The silicon–magnesium complex (Si_{Al}–Mg_{Al}) in wurtzite AlN (P6_3mc) (charge +1, spin 1/2, about C1 symmetry, nucleus: Al with 4 N at 1.86 to 1.91 Å, 1.9 Å from the atom with the most spin) was studied in DD-PBE0 on HSE06 geometries (remark: the isotropic part lacks core polarization), where its ²⁷Al Fermi contact coupling A_iso equals -27.6 MHz and its b(²⁷Al) = (A∥ − A_iso)/2 equals 1.26 MHz.
Ruthenium substituting for aluminum (Ru_{Al}) in alpha-Al2O3 (charge 0, spin 1/2, about C3 symmetry, nucleus: Al with 6 O at 1.85 to 1.99 Å, 3.54 Å from the atom with the most spin, mean of 3 alike) was studied in DD-PBE0 on HSE06 geometries (remark: the isotropic part lacks core polarization), where its ²⁷Al Fermi contact coupling A_iso equals 2.70 MHz and its b(²⁷Al) = (A∥ − A_iso)/2 equals 0.67 MHz.